Relaxed structures from a DFT study of C on O's site next to Ga on Hf's site in HfZrO4 (Pc); polar orthorhombic phase, Hf and Zr in alternate (001) planes, at a 3-fold site of O

They can include metastable forms, forms that only their symmetry keeps from distorting, and reference structures, such as a clean host or a free molecule. Many lattices were held, and may come from another functional. Learned potentials proposed many of the starting structures, and made any amorphous part.

A supercell with the defect (1 C, 1 Ga, 15 Hf, 63 O and 16 Zr atoms, charge +3), relaxed in r2SCAN:
96
Lattice="10.5309 0 -0.0159 -0.0154 5.0511 10.1562 5.2654 -10.1022 -0.008" pbc="T T T"
Hf 10.687 -8.943 -0.01
Hf 8.055 -6.216 0.013
Hf 5.46 -3.873 0.02
Hf 2.774 -1.176 0.002
Hf 8.051 -1.182 0.031
Hf 5.452 -8.886 0.083
O 11.934 -5.221 1.176
O 4.029 -4.851 1.248
O 6.685 -5.221 1.256
O 9.32 -4.851 1.254
O 1.438 -0.199 1.348
O 6.662 -0.188 1.254
O 4.041 0.187 1.254
O 9.32 0.176 1.268
O 13.848 -7.242 1.732
O 11.222 -2.835 1.718
O 5.999 -7.92 1.844
O 11.2 -7.935 1.788
O 8.577 -7.196 1.826
O 5.972 -2.875 1.805
O 3.346 -2.176 1.758
O 8.602 -2.161 1.813
Zr 5.084 -6.216 2.495
Zr 10.37 -6.224 2.511
Zr 7.753 -3.881 2.534
Zr 12.988 -3.842 2.472
Zr 5.118 -1.182 2.542
Zr 2.545 1.172 2.507
Zr 7.708 1.19 2.511
Zr 10.35 -1.177 2.573
O 6.527 -5.317 3.815
O 11.766 -5.213 3.772
O 9.148 -4.854 3.806
O 3.854 -4.774 3.797
O 6.476 -0.208 3.825
O 3.886 0.168 3.823
O 9.02 0.175 3.818
O 1.299 -0.078 3.953
O 14.957 -7.104 4.215
O 9.779 -7.255 4.332
O 12.408 -2.797 4.29
O 9.778 -2.185 4.339
O 12.45 -7.9 4.351
O 7.155 -2.929 4.374
O 4.564 -2.211 4.382
O 1.961 2.002 4.52
Hf 13.297 -6.129 4.997
Hf 5.435 -3.946 5.049
Hf 10.689 -3.86 5.035
C 1.151 0.947 4.958
Hf 8.094 -6.214 5.062
Hf 2.917 -1.231 5.101
Hf 8.021 -1.233 5.082
Hf 5.462 1.172 5.069
Ga 9.802 1.406 5.129
O 1.62 0.306 6.144
O 11.908 -5.216 6.326
O 9.265 -4.874 6.31
O 14.48 -4.836 6.332
O 6.583 -5.398 6.375
O 6.707 -0.205 6.359
O 9.253 0.102 6.395
O 4.188 0.154 6.385
O 8.927 2.679 6.673
O 11.228 -2.792 6.797
O 3.281 2.866 6.843
O 5.915 -2.977 6.876
O 8.542 -2.23 6.899
O 3.282 -2.106 6.936
O 6.029 2.218 6.863
Zr 10.35 -6.228 7.597
Zr 7.695 -3.909 7.628
Zr 12.932 -3.828 7.599
Zr 5.174 -1.245 7.636
Zr 7.713 1.162 7.633
Zr 15.519 -6.064 7.699
Zr 10.283 -1.226 7.664
Zr 2.729 1.179 7.753
O 11.783 -0.16 8.744
O 11.709 -5.239 8.877
O 9.087 -4.898 8.892
O 14.337 -4.859 8.877
O 6.504 -0.18 8.902
O 3.925 0.119 8.939
O 9.109 0.192 8.92
O 6.438 -5.206 8.962
O 1.774 2.276 9.258
O 4.416 2.753 9.333
O 12.382 -2.86 9.404
O 7.158 -2.848 9.434
O 4.528 -2.224 9.446
O 9.772 -2.195 9.431
O 7.129 2.225 9.413
O 9.724 2.841 9.351
Hf 13.318 -1.213 10.132
Hf 10.675 1.165 10.104

A supercell with the defect (1 C, 1 Ga, 15 Hf, 63 O and 16 Zr atoms, charge +3), relaxed in HSE06:
96
Lattice="10.5309 0 -0.0159 -0.0154 5.0511 10.1562 5.2654 -10.1022 -0.008" pbc="T T T"
Hf 10.688 -8.94 0.003
Hf 13.335 -6.273 -0.011
Hf 8.048 -6.218 0.026
Hf 5.458 -3.869 0.029
Hf 2.767 -1.185 0.009
Hf 8.048 -1.191 0.04
Hf 5.45 -8.875 0.096
O 11.948 -5.206 1.177
O 6.694 -5.209 1.267
O 4.044 -4.865 1.262
O 9.331 -4.86 1.262
O 6.675 -0.174 1.262
O 4.052 0.177 1.261
O 9.332 0.164 1.275
O 1.449 -0.187 1.353
O 13.868 -7.261 1.717
O 11.238 -2.82 1.703
O 3.36 -2.191 1.744
O 6.016 -7.9 1.83
O 11.219 -7.916 1.777
O 8.593 -7.21 1.816
O 5.989 -2.856 1.79
O 8.617 -2.175 1.803
Zr 5.085 -6.216 2.511
Zr 10.367 -6.225 2.522
Zr 7.753 -3.878 2.543
Zr 12.99 -3.837 2.482
Zr 5.12 -1.181 2.549
Zr 2.548 1.171 2.511
Zr 7.709 1.194 2.524
Zr 10.348 -1.183 2.573
O 6.515 -5.306 3.823
O 11.758 -5.203 3.775
O 9.138 -4.862 3.809
O 3.845 -4.788 3.804
O 6.468 -0.197 3.828
O 3.883 0.161 3.824
O 9.014 0.167 3.823
O 1.3 -0.064 3.951
O 14.935 -7.125 4.204
O 12.437 -7.89 4.336
O 9.773 -7.259 4.322
O 12.402 -2.786 4.275
O 9.772 -2.193 4.323
O 7.147 -2.916 4.359
O 4.556 -2.219 4.361
O 1.954 2.014 4.49
C 1.166 0.955 4.95
Hf 13.294 -6.134 5.007
Hf 10.688 -3.853 5.044
Hf 8.097 -6.215 5.073
Hf 5.433 -3.938 5.058
Hf 2.922 -1.234 5.101
Hf 8.022 -1.236 5.091
Hf 5.462 1.178 5.079
Ga 9.813 1.396 5.132
O 1.664 0.34 6.116
O 11.914 -5.2 6.331
O 9.272 -4.884 6.317
O 14.487 -4.842 6.338
O 6.589 -5.391 6.389
O 6.719 -0.194 6.365
O 4.205 0.142 6.397
O 9.263 0.098 6.405
O 8.928 2.676 6.672
O 11.237 -2.772 6.787
O 3.295 2.85 6.829
O 5.929 -2.959 6.862
O 8.55 -2.248 6.887
O 3.297 -2.124 6.918
O 6.042 2.233 6.854
Zr 10.346 -6.23 7.606
Zr 7.686 -3.909 7.638
Zr 12.927 -3.821 7.604
Zr 5.174 -1.246 7.646
Zr 7.714 1.165 7.639
Zr 15.507 -6.059 7.711
Zr 10.267 -1.241 7.684
Zr 2.735 1.18 7.761
O 11.764 -0.141 8.727
O 11.686 -5.225 8.88
O 9.064 -4.916 8.894
O 14.309 -4.877 8.876
O 6.492 -0.168 8.906
O 3.911 0.105 8.946
O 9.093 0.177 8.927
O 6.415 -5.191 8.967
O 1.768 2.286 9.239
O 4.404 2.735 9.313
O 9.715 2.832 9.341
O 7.144 -2.834 9.417
O 12.366 -2.843 9.386
O 4.515 -2.241 9.426
O 9.754 -2.212 9.424
O 7.119 2.234 9.4
Hf 10.675 1.168 10.106

A supercell with the defect (1 C, 1 Ga, 15 Hf, 63 O and 16 Zr atoms, charge +3), relaxed in PBEsol:
96
Lattice="10.5309 0 -0.0159 -0.0154 5.0511 10.1562 5.2654 -10.1022 -0.008" pbc="T T T"
Hf 10.689 -8.946 -0.01
Hf 8.051 -6.216 0.013
Hf 5.461 -3.872 0.018
Hf 2.774 -1.176 0.003
Hf 8.053 -1.184 0.029
Hf 5.454 -8.886 0.084
O 11.933 -5.222 1.182
O 6.682 -5.22 1.264
O 4.027 -4.851 1.254
O 9.319 -4.852 1.26
O 6.661 -0.187 1.261
O 4.042 0.185 1.261
O 9.319 0.175 1.275
O 1.437 -0.199 1.355
O 13.853 -7.247 1.731
O 11.225 -2.834 1.718
O 6.005 -7.914 1.839
O 11.205 -7.931 1.785
O 8.581 -7.199 1.823
O 5.978 -2.87 1.802
O 3.351 -2.179 1.758
O 8.608 -2.165 1.809
Zr 5.08 -6.213 2.492
Zr 10.368 -6.223 2.51
Zr 7.75 -3.882 2.531
Zr 12.984 -3.843 2.468
Zr 5.116 -1.18 2.541
Zr 2.545 1.17 2.506
Zr 7.705 1.188 2.512
Zr 10.345 -1.178 2.57
O 6.524 -5.315 3.815
O 11.763 -5.214 3.773
O 9.147 -4.853 3.807
O 3.852 -4.776 3.798
O 6.475 -0.209 3.829
O 3.887 0.169 3.827
O 9.019 0.169 3.817
O 1.301 -0.077 3.952
O 14.955 -7.101 4.215
O 12.45 -7.903 4.346
O 9.78 -7.252 4.327
O 12.409 -2.802 4.287
O 9.779 -2.182 4.335
O 7.157 -2.931 4.368
O 4.568 -2.209 4.374
O 1.961 2.007 4.504
Hf 13.295 -6.129 4.998
Hf 5.437 -3.947 5.045
Hf 10.69 -3.86 5.032
C 1.163 0.948 4.954
Hf 8.095 -6.212 5.059
Hf 2.922 -1.236 5.102
Hf 8.02 -1.233 5.081
Hf 5.461 1.172 5.069
Ga 9.811 1.405 5.127
O 1.637 0.32 6.138
O 11.901 -5.214 6.332
O 9.261 -4.874 6.315
O 14.473 -4.829 6.335
O 6.58 -5.396 6.38
O 6.706 -0.206 6.367
O 9.25 0.105 6.404
O 4.193 0.151 6.395
O 8.919 2.689 6.68
O 11.23 -2.786 6.795
O 3.283 2.861 6.838
O 5.919 -2.975 6.871
O 8.544 -2.235 6.898
O 3.288 -2.113 6.936
O 6.031 2.221 6.863
Zr 10.342 -6.228 7.594
Zr 7.688 -3.915 7.624
Zr 12.923 -3.83 7.595
Zr 5.174 -1.246 7.636
Zr 7.709 1.162 7.629
Zr 15.507 -6.053 7.697
Zr 10.271 -1.231 7.67
Zr 2.732 1.18 7.76
O 11.779 -0.157 8.742
O 11.706 -5.243 8.879
O 9.085 -4.899 8.894
O 14.332 -4.853 8.881
O 6.501 -0.18 8.905
O 3.926 0.116 8.944
O 9.104 0.191 8.925
O 6.437 -5.21 8.964
O 1.781 2.27 9.265
O 4.413 2.751 9.323
O 9.727 2.845 9.346
O 7.158 -2.852 9.424
O 12.379 -2.861 9.397
O 4.528 -2.223 9.444
O 9.769 -2.195 9.43
O 7.13 2.221 9.41
Hf 13.318 -1.215 10.131
Hf 10.675 1.164 10.102

A supercell with the defect (1 C, 1 Ga, 15 Hf, 63 O and 16 Zr atoms, charge +3), relaxed in RPBE:
96
Lattice="10.5309 0 -0.0159 -0.0154 5.0511 10.1562 5.2654 -10.1022 -0.008" pbc="T T T"
Hf 8.06 -6.215 -0.002
Hf 5.462 -3.87 0.013
Hf 8.055 -1.179 0.018
Hf 5.456 -8.891 0.072
O 11.919 -5.237 1.177
O 4.014 -4.84 1.241
O 9.305 -4.842 1.249
O 6.644 -0.205 1.248
O 4.026 0.198 1.249
O 6.672 -5.236 1.251
O 1.421 -0.213 1.349
O 9.304 0.188 1.262
O 11.21 -2.849 1.739
O 11.184 -7.951 1.811
O 8.561 -7.187 1.844
O 13.834 -7.227 1.762
O 5.961 -2.89 1.828
O 3.333 -2.167 1.779
O 8.591 -2.154 1.826
O 5.982 -7.936 1.867
Zr 5.081 -6.213 2.482
Zr 10.366 -6.222 2.498
Zr 7.749 -3.889 2.523
Zr 12.983 -3.85 2.463
Zr 5.109 -1.18 2.53
Zr 2.536 1.169 2.501
Zr 7.704 1.18 2.494
Zr 10.343 -1.175 2.563
O 6.537 -5.33 3.8
O 11.769 -5.232 3.763
O 3.86 -4.76 3.783
O 9.156 -4.845 3.795
O 6.483 -0.224 3.814
O 3.889 0.175 3.813
O 9.027 0.175 3.795
O 1.3 -0.099 3.951
O 9.794 -7.241 4.344
O 15.004 -7.06 4.252
O 12.424 -2.824 4.307
O 7.177 -2.954 4.392
O 4.585 -2.196 4.399
O 9.798 -2.166 4.354
O 7.219 2.177 4.376
O 1.973 1.979 4.542
Hf 13.296 -6.128 4.993
Hf 5.437 -3.954 5.04
Hf 10.688 -3.865 5.026
C 1.143 0.926 4.959
Hf 8.09 -6.217 5.053
Hf 2.917 -1.24 5.099
Hf 8.019 -1.234 5.07
Hf 5.463 1.169 5.056
Ga 9.802 1.417 5.111
O 1.566 0.268 6.166
O 11.895 -5.23 6.325
O 9.249 -4.863 6.306
O 14.465 -4.818 6.329
O 6.569 -5.414 6.367
O 6.688 -0.218 6.355
O 9.238 0.115 6.386
O 4.168 0.168 6.376
O 8.916 2.695 6.705
O 11.219 -2.802 6.813
O 5.902 -2.988 6.898
O 8.534 -2.215 6.921
O 6.016 2.211 6.876
O 3.262 2.878 6.867
O 3.268 -2.09 6.964
Zr 10.345 -6.224 7.589
Zr 7.694 -3.911 7.615
Zr 12.928 -3.832 7.592
Zr 5.17 -1.239 7.625
Zr 10.29 -1.209 7.641
Zr 7.706 1.161 7.619
Zr 15.518 -6.061 7.685
Zr 2.714 1.169 7.732
O 11.794 -0.178 8.743
O 11.724 -5.254 8.866
O 9.101 -4.876 8.881
O 14.355 -4.835 8.871
O 6.512 -0.194 8.892
O 3.932 0.142 8.926
O 9.12 0.211 8.903
O 6.454 -5.224 8.952
O 1.792 2.256 9.266
O 12.408 -2.887 9.426
O 9.802 -2.165 9.439
O 7.149 2.206 9.421
O 4.446 2.792 9.362
O 9.747 2.862 9.362
O 7.183 -2.874 9.452
O 4.553 -2.195 9.467
Hf 10.67 -3.891 10.134
Hf 13.318 -1.208 10.123
Hf 10.676 1.165 10.098
Hf 2.763 3.877 10.15
